Computed values

- Ca2InGe2 (space group P4/mbm, no. 127): r2SCAN ΔH_f -0.62 eV/atom
- Li4MnAlO6 (space group C2): r2SCAN+U ΔH_f -2.32 eV/atom
- Y2BiS (space group R-3m, no. 166): r2SCAN+rVV10 ΔH_f -1.65 eV/atom
- PdSnAs (space group P21/c, no. 14): r2SCAN ΔH_f -0.34 eV/atom
- FrAs2S4 (space group P-1, no. 2): r2SCAN+rVV10 ΔH_f -0.50 eV/atom
- Co3CuGa4 (space group P4/mmm, no. 123): r2SCAN ΔH_f -0.14 eV/atom
- Sr3Cu2Ag4 (space group C2/m, no. 12): r2SCAN ΔH_f -0.18 eV/atom
- ordered Cs0.5Rb0.5IO3 (space group Pm, no. 6): r2SCAN ΔH_f -1.01 eV/atom
- ordered VMnFeGe0.5Si0.5 (space group P-4m2, no. 115): r2SCAN ΔH_f -0.27 eV/atom
- ordered Cs0.5Na0.5NpCl4 (space group C2/m, no. 12): r2SCAN+rVV10 ΔH_f -2.39 eV/atom
- auerbakhite (Tl2MnAs2S5): r2SCAN ΔH_f -0.48 eV/atom
- ZrTa2Ru (space group Immm, no. 71): r2SCAN ΔH_f -0.30 eV/atom
- K3HoAc2Se6 (space group C2/m, no. 12): r2SCAN+rVV10 ΔH_f -2.07 eV/atom
- BaCa3Si10O6N12 (space group P1): r2SCAN ΔH_f -1.99 eV/atom
- RbLi2AcI6 (space group R-3, no. 148): r2SCAN+rVV10 ΔH_f -1.57 eV/atom
- Pb2CdUO6 (space group P21/c, no. 14): r2SCAN ΔH_f -2.09 eV/atom
- Li4HI5 (space group Cm, no. 8): r2SCAN+rVV10 ΔH_f -1.06 eV/atom
- YMgPt2 (space group P4/mmm, no. 123): r2SCAN ΔH_f -1.03 eV/atom
- C12H20 (space group P-1, no. 2): r2SCAN+rVV10 ΔH_f -0.13 eV/atom
- CaIn4Ga2 (space group P4/nbm, no. 125): r2SCAN ΔH_f -0.27 eV/atom
- Ca6MgZn2 (space group Immm, no. 71): r2SCAN ΔH_f -0.13 eV/atom
- SrAlSn3 (space group C2/m): r2SCAN ΔH_f -0.23 eV/atom
- K2BaPbBi2 (space group Pmc21, no. 26): r2SCAN+rVV10 ΔH_f -0.66 eV/atom
- MnFeN2 (space group R3m): r2SCAN ΔH_f -0.29 eV/atom
- MgAg2In (space group P63/mmc, no. 194): r2SCAN ΔH_f -0.14 eV/atom
- Cs3UCl6 (space group P21/c): r2SCAN+U ΔH_f -2.30 eV/atom
- AlRuIrO6 (space group P-31c, no. 163): r2SCAN ΔH_f -1.57 eV/atom
- Mg2IrCu3 (space group R-3m): r2SCAN ΔH_f -0.21 eV/atom
- Ag2Au7Ge2 (space group Immm): r2SCAN ΔH_f 0.05 eV/atom
- ZnTiF6 (space group Fm-3m, no. 225): r2SCAN ΔH_f -3.28 eV/atom
- La2Co12P7 (space group P-6, no. 174): r2SCAN ΔH_f -0.65 eV/atom
- Y2Pd5Pt (space group Pbam, no. 55): r2SCAN ΔH_f -0.92 eV/atom